First-principles data

WC run on YZr3N4 (Pm-3m) finished: electronic density of states near the Fermi level (within about 0.2 eV) = 0.282 states/eV per atom
r2SCAN run on MgBe2ZnS4 (P-42m) finished: reciprocal of the direction-averaged inverse hole effective mass = 0.544 mₑ, maximum zone-centre vibrational frequency of the computational cell = 556.8 1/cm
r2SCAN+SOC run on ordered Ta1.5Nb2.5Au (Amm2) finished: electronic density of states near the Fermi level (within about 0.4 eV) = 0.927 states/eV per atom
rev-vdW-DF2 run on Cs3Au2I (Immm) finished: volume = 52.5 Å³ per atom
HISS run on YSn2N3 (P-3m1) finished: calculated electronic band gap = 0.00 eV
GFN1-xTB (tight binding) run on Ti3VCN3 (P4mm) finished: volume = 8.8 Å³ per atom
BEEF-vdW run on ZnHg3Se4 (P-43m) finished: volume = 29.8 Å³ per atom
LDA run on HfGaAl2 (I4/mmm) finished: ΔEf = -0.46 eV per atom
r2SCAN run on ScPt6In (P4/mmm) finished: room-temperature resistivity = 17.9 μΩ·cm
LDA run on O3-NaCoO2, -1% biaxial strain in the (0001) plane finished: E_strain = 2.310 meV per atom, average in-plane normal stress (+ tensile, − compressive) = -4.209 GPa
r2SCAN run on MnFe2Pt3 (P4/mmm) (remark: not the ground state) finished: frequency of the lowest Γ-point optical mode (negative values denote imaginary frequencies) = 68.29 1/cm
BEEF-vdW run on ordered InSe0.75S0.25 (Cm) finished: calculated electronic band gap = 0.59 eV